First-principles data

Within PET-MAD-S 1.6 (machine-learned potential), Cu<sub>2</sub>Si (space group P-62m, no. 189) is found to have a formation enthalpy of 0.0 eV atom⁻¹. Within SevenNet-l3i5 (machine-learned potential), SrLaCu<sub>2</sub>Ga<sub>12</sub> (space group I4/mmm, no. 139) is found to have a bulk modulus B of 64 GPa.